First-principles data

OH-terminated α-cristobalite SiO2(101) with 4.9 single Si-OH groups per nm², band of the O-C stretch of CH3 bonded to O (mixed with the skeletal bend at Si bonded to C and three O; 2 modes per cell) at the reacting site after the step O-H* + SiPh(OMe)3 → O-SiPh(OMe)2* + MeOH, cell area 1.6 nm²
functional: rev-vdW-DF2
remark: such values missed their lab check in r2SCAN+rVV10; the product may have lower forms
intensity-weighted mean harmonic frequency: 1055 cm-1

otherwise H-covered Si(001)-2×1, band of the rock of SiH3 bonded to Ge (2 modes per cell) at the reacting site after the step SiH3CH3(g) → SiH3* + CH3* (at neighbouring atoms of two dimers in one row (bare Ge and bare Ge)), 2.4 nm² cell
functional: r²SCAN+rVV10
remark: the product may have lower forms
intensity-weighted mean harmonic frequency: 511 cm-1
harmonic frequency of the deuterated isotopologue (D replacing H): 381 cm-1